First-principles data

Sr₂MnCoO₆ (space group P4/mmm) | PBE | net moment: 0.54 μB per atom